Calculated properties

CaBi2TiO6 (space group #146)
functional: QSGW
E_onset (α = 10 μm⁻¹): 4.839 eV
reflectance at 589 nm: 15.38 %
index of refraction n for 589 nm light: 2.291
extinction coefficient at 589 nm: 0.000
index of refraction n for 193 nm light: 2.896
extinction coefficient at 193 nm: 1.523

CaTeF6 (space group #12)
functional: PET-MAD-S 1.6 (machine-learned potential)
volume: 19 Å³ per atom

Hf3TiS8, two-dimensional structure
functional: LDA
calculated band gap: 0.6 eV

Nb2Mo5 (space group #139), uniaxial [110] strain of +1.6%, laterally clamped
functional: HSE
calculated band gap: 0.0 eV

Na2SeO4 (space group #63), constrained to the Na2SO4 lattice
functional: LDA
calculated Eg (direct): 3.584 eV

InGaPSb (space group #17)
functional: PET-MAD-S 1.6 (machine-learned potential)
VRH shear modulus G: 29.13 GPa
Hill Young's modulus EH: 74.35 GPa
Poisson's ratio (Hill): 0.276
empirical Vickers hardness estimate: 4.399 GPa
polycrystalline longitudinal elastic wave velocity vl: 4.273 km/s
shear sound speed (polycrystalline): 2.376 km/s

Cd2Mg3S3Se2 (space group #44), (010) biaxial strain, ε = +1.6%
functional: PET-MAD-S 1.6+D3(BJ) (machine-learned potential)
volume: 25 Å³ per atom

Pt2CuAgGa4 (space group #6), constrained to the Pt2AgAuGa4 lattice
functional: r²SCAN
electronic DOS in a window of about ±0.2 eV centered on the Fermi energy: 0.285 states/eV per atom

PbI2 (space group Pnma)
functional: MGGAC
electron effective mass m*: 0.40 m₀

C4F12O5Sb2 (space group C2/c), at 2 GPa
functional: rVV10
lowest optical phonon frequency at Γ (imaginary shown as negative): 33.89 1/cm

Sc3AsSeS (space group #44)
functional: SevenNet-0 (machine-learned potential)
ΔEf: -1.7 eV atom⁻¹

SrPbGeSe4 (space group #40)
functional: MN12-SX
calculated band gap: 2.0 eV

Ca2Au3P (space group R-3m)
functional: r²SCAN
electronic DOS in a window of about ±0.2 eV centered on the Fermi energy: 0.409 states/eV per atom

CdScPS (space group #160)
functional: r²SCAN
calculated band gap: 2.3 eV

NbCoCu4 (space group #216), (001) biaxial strain, ε = +3%
functional: HSEsol
calculated band gap: 0.0 eV

CrMnSb2O8 (space group Cmmm), +2.25% shear strain between [010] and [100]
functional: AM05
electronic DOS in a window of about ±0.4 eV centered on the Fermi energy: 0.219 states/eV per atom
spin polarization near the Fermi level: 69.88 %
max. atomic spin moment ms: 3.529 Bohr magnetons